r2SCAN run on InGaZnO4:Lu (R3m) at a doping concentration of 7.7×10²⁰ cm⁻³ (6.25% of Zn replaced), layered Ga/Zn ordering, periodically repeated neutral impurities, r2SCAN lattice of the pure host crystal, spin-orbit coupling not included (remark: not checked against measurements) finished: ratio of free-electron concentration to dopant concentration = 1
RPBE ΔSCF on r²SCAN+rVV10 geometries run on Ru(0001) with 1 ML of H in fcc sites, N atom (in C6H18N3Sn; bonded to 2 C and Sn; one of 2 alike) of reacted Sn(NMe2)4 (split into C6H18N3Sn (on Ru) and C2H7N (with H from the slab, with no bond to the surface)), coverage = 0.99/nm2 (remark: not checked against measurements; other products may be lower; a charge-transfer final state, so the main line may lie higher) finished: vacuum-referenced N 1s binding-energy shift (using the adsorbate-free surface work function) relative to N bonded to 2 C and Sn in gaseous Sn(NMe2)4 = -1.08 eV
r2SCAN run on non-crystalline In–Ga–Zn oxide with [In]:[Ga]:[Zn] = 1:1:2, O atom (bonded to 1 Ga and 2 Zn; 2.81 Å from the defect) at interstitial H (charge -1; as H on metal; nearest metals Zn at 1.7 Å, In at 1.9 Å, Zn at 3.2 Å, Ga at 3.3 Å and Ga at 3.3 Å) (remark: not checked against measurements; a learned potential made the glass; usually not the lowest form at this charge; without the cell's charged background, about 0.2 eV higher per unit of positive charge; with the core hole its sign may differ) finished: initial-state oxygen 1s core-electron binding energy minus its mean value in the film without defects = -0.26 eV, initial-state contribution to the O 1s binding energy shift, referenced to the same atom with no defect present = 0.04 eV
r2SCAN run on oxygen interstitial in a-InGaZnO4, peroxide site, distances for charge 0: r(Ga–O_a) = 1.95, 2.16 Å, r(Zn–O_b) = 1.99 Å, r(Ga–O_b) = 2.03 Å (remark: a learned potential made the glass; not checked against measurements, and a related check on crystals missed; a single hole may be bound too weakly; one site in one model; includes a lasting rearrangement of the glass) finished: effective U parameter (correlation energy) = -1.08 eV
PBEsol run on clean GaN(0001)-2×2 with Ga adatoms, band of the wag of H bonded to two Ga (mixed with the bend of GaH bonded to three N; one mode per cell) at the reacting site after the step H2(g) → H* + H* (at an adatom and the nearest rest atom (bare Ga and bare Ga)), 1.0 nm² supercell (remark: the product may have lower forms; less sure, as it couples to atoms that were held) finished: harmonic normal-mode frequency = 563 cm-1
RPBE + Boltzmann transport run on 9R Li [R-3m] finished: EMFP at 295 K, ∥ a (ρλ product / phonon-limited resistivity) = 10.2 nm, c-axis electron mean free path at 295 K, ρλ/ρph = 10.6 nm, current-weighted electron mean free path along the a axis at 295 K = 10.9 nm, current-weighted electron mean free path along the c axis at 295 K = 11.3 nm
LAK + defect scattering theory run on Al2Ti [#65], Ti self-interstitial, in the setting with a < b (remark: not checked against measurements) finished: direction-averaged residual resistivity per atomic percent in the dilute limit = 46.3 μΩ cm per at.%
HSE06 ΔSCF on r²SCAN+rVV10 geometries run on bare alpha-Al2O3 (0001), surface Al atom (bonded to 3 O, and to Cl of the adsorbate; 0.4 Å above the adsorbate-free surface's top heavy atom; one of 3 alike) beside intact adsorbed AlCl3, coverage = 0.73/nm2 (remark: its lab check passed, but had no case like this) finished: Al 2p3/2 relative binding energy (substrate line set to zero) = 0.49 eV